First-principles data

DFT (r2SCAN) predicts that the (21-31) rhombohedral Al3Y2Si surface (R-3m, no. 166) has a γ_surf of 1.38 J m-2. DFT (r2SCAN) predicts that triclinic Ru14Zr42O14Se (P1, no. 1) (no spin) has a crystal density of 7.65 g/cm3, a cohesive energy of the solid of 6.61 eV/atom and a D(EF) of 0.501 per eV per atom. hybrid DFT (HSE06) predicts that tetragonal ZnCdSi2As4 (I-4, no. 82) has a theoretical band-gap energy of 1.70 eV. DFT (r2SCAN) predicts that tetragonal GaCu12Si3 (P4/mmm, no. 123) has an average volume per atom of 11.8 Å^3/atom. hybrid DFT (HSE06) gives orthorhombic C2O (Cmcm, no. 63) a theoretical minimum direct band gap of 3.03 eV. DFT (r2SCAN) gives orthorhombic U2Ba2O7 (Imma, no. 74) a crystal density of 7.52 g/cm3, an energy relative to competing phases of -85 meV/atom and a cohesive energy of the solid of 6.72 eV/atom. DFT (r2SCAN) predicts that NiAs2O6 (P-31m) has a crystal density of 5.79 g/cm3, an energy relative to competing phases of -47 meV/atom and a cohesive energy of the solid of 4.36 eV/atom. DFT (r2SCAN) gives orthorhombic OsSc3C4 (Immm, no. 71) a particle elongation (Gibbs–Wulff construction) of 1.06, a Wulff shape flatness of 1.21, an area fraction of the dominant facet family in the Wulff shape of 76 %, a surface energy weighted by Wulff facet area fractions of 1.791 J m-2, a formation energy of a 5-nanometer particle of -0.378 eV/atom and a sphericity of the Wulff shape of 0.89. DFT (r2SCAN) gives the (131) orthorhombic Zn5Ca2Si surface (Cmcm, no. 63) a γ_surf of 1.02 J m-2. optB86b-vdW gives rhombohedral Al15GaSb16O48 (R3, no. 146) a ΔHf of -2.27 eV/atom. DFT (LDA) predicts that rhombohedral Al7Ca2 (R-3m, no. 166) has a crystal density of 2.56 g/cm3, an energy relative to competing phases of 27 meV/atom and a D(EF) of 0.42 per eV per atom. DFT (r2SCAN) predicts that rhombohedral Hf4CaN5 (R-3m, no. 166) has a magnetization M of 0.00 μB per atom. r²SCAN+rVV10 predicts that the (11-26) rhombohedral FeMn3S6 surface (R-3, no. 148) has a work function Φ of 5.44 eV. r²SCAN+rVV10 predicts that the (010) orthorhombic Hg2CuTe3 surface (Imm2, no. 44) has a γ_surf of 0.35 J m-2. DFT (r2SCAN) gives orthorhombic Pt3DySi2 (Imma, no. 74) a G of 41 GPa and a tensile modulus of 114 GPa. GW (G0W0@r²SCAN) gives pyrochlore Sn2Sm2O7 (start: r²SCAN) (remark: 4f levels left out) a theoretical band-gap energy of 5.07 eV.